Computed values

Within PBEsol+D3(BJ), cubic K2TeBr6 (uniaxial [001] strain of -3%) is found to have a computed smallest direct gap of 2.243 eV.
Within WC, SrScNi2Ga2 intermetallic (No. 164) (using the SrScPt2Ga2 cell parameters) (remark: doubtful: a control may not isolate what it is meant to, or may not be quite as described) is found to have a density of states within about 0.2 eV of the Fermi level of 0.671 states/eV per atom.
Within hybrid DFT (HSE06), RbLiSiF6 (No. 149) is found to have a volume of 14.9 Å³ per atom.
Within DFT (r2SCAN), Mg4SSe2Te (No. 21) (uniaxial [001] strain of -1.6%) is found to have a volume of 26.8 Å³ per atom.
BaZnGa2In intermetallic (No. 119) was studied in PET-MAD-S 1.6 (machine-learned potential), where its elastic constant C44 equals 40.52 GPa, its Poisson's ratio (Hill average) equals 0.228, its longitudinal speed of sound in a polycrystal equals 3.777 km/s, its transverse speed of sound in a polycrystal equals 2.241 km/s and its elastic Debye temperature equals 257.2 K.
Within DFT (r2SCAN), PdCdCu3 intermetallic (No. 15) is found to have a volume of 13.8 Å³ per atom.
Within hybrid DFT (HSE06), Rb2Si2Se5 (No. 15) is found to have a computed smallest direct gap of 3.513 eV.
Within DFT (r2SCAN), Pb2Cd2S3Se (No. 160) is found to have a hole mass (harmonic mean over directions) of 0.517 m_e.
Fe3Zn intermetallic (No. 225) was studied in WC, where its density of states within about 0.2 eV of the Fermi level equals 1.057 states/eV per atom, its mean Fermi velocity equals 1.937 10⁵ m/s, its spin polarisation near the Fermi level equals -56.55 % and its largest spin moment on one atom equals 2.293 μB.
Within DFT-PBEsol, Mn2Fe3Co5 intermetallic (No. 123) (remark: doubtful) is found to have a density of 9.308 g/cm³ and a lattice constant c of 17.29 Å.
IrNi3SiGe (P-6m2) was studied in PET-OMat-S (machine-learned potential), where its volume equals 12.5 Å³ per atom.
ScAlPAs (Cm) was studied in DFT-PBEsol, where its median energy of the optical transitions equals 2.068 eV.